scalar-relativistic MP2 predicts that the N + S system (two neutral atoms in free space) (lowest state found, E(AB) − E(A) − E(B)) (remark: not checked against measurements) has an interaction energy ΔE_int at 0.1 Å of 8464.4 eV, an interaction energy ΔE_int at 0.125 Å of 5951.1 eV, an interaction energy ΔE_int at 0.15 Å of 4408.5 eV, an interaction energy ΔE_int at 0.2 Å of 2664.4 eV, an interaction energy ΔE_int at 0.25 Å of 1715.6 eV and an interaction energy ΔE_int at 0.3 Å of 1143.3 eV.